{"compound": "Al₂Cu (101̄0) surface", "space_group": "P3̄m1", "system": "12.3 Å film", "method": "PBEsol", "avg. NN distance rNN [Å]": 2.484, "distance between the top and bottom atomic planes of the slab [Å]": 11.05, "smallest interatomic separation [Å]": 2.448}